Task: estimate the DFT (PBE) result for zinc blende ZnSe in #216 (at 3 GPa).
Answer: ν_VRH 0.329, longitudinal sound speed in the polycrystalline material 4.487 km s⁻¹, isotropic aggregate VS 2.267 km s⁻¹ and θD from elastic constants 268.1 K
Experiment gives ZnSe (F-43m) at ambient pressure a Poisson's ratio of 0.28 (polycrystal, CVD), a longitudinal speed of sound of 4.58 km/s, a transverse speed of sound of 2.46 km/s and a Debye temperature of 270 K (calorimetric, T to 0 limit, from fit to heat capacity data).